DFT results

HSE06 run on Mg1 Pb2 Te6 Zn3 (P3m1), on the lattice of MgHg2Zn3Te6 finished: mean distance to the nearest neighbour = 2.687 Å, mean distance from the Pb site to its 4 nearest neighbours = 3.011 Å
vdW-DF2 run on Cu2CdGeTe4 (I-4), -4.5% biaxial strain in the (001) plane finished: energy relative to the unstrained cell = 19.65 meV/atom, mean in-plane stress, positive in tension = -2.246 GPa
PET-OMat-S (machine-learned potential) run on Fe2 La1 O5 Sr1 (P4/mmm) finished: lowest optical phonon at the zone centre (negative if imaginary) = 30.94 cm⁻¹
PET-OMat-S (machine-learned potential) run on Al2 Mg2 S6 Zn1 (C2/m) finished: shear modulus (Hill average) = 46.03 GPa, Young's modulus (Hill average) = 110.6 GPa, Poisson's ratio (Hill average) = 0.202, longitudinal speed of sound in a polycrystal = 6.411 km/s, transverse speed of sound in a polycrystal = 3.920 km/s, elastic Debye temperature = 490.2 K
PBEsol run on MgCd2Zn4Te7 (R3m), at 4 GPa finished: volume = 28.2 Å³/atom
PBEsol run on Eu1 Pd5 (P6/mmm), +1% biaxial strain in the (0001) plane, other dimensions held finished: magnetic moment = 1.09 μB/atom
LDA run on Br2 I1 V1 (Ama2), spins 90° spiral finished: theoretical band gap = 0.00 eV
r²SCAN run on Pt1 Y2 (Pnma), +1% biaxial strain in the (100) plane finished: lattice constant a = 7.082 Å, lattice constant b = 4.838 Å, lattice constant c = 8.909 Å, density = 8.114 g/cm³, mean distance to the nearest neighbour = 2.830 Å, shortest distance from Y to its first shell of neighbours = 2.819 Å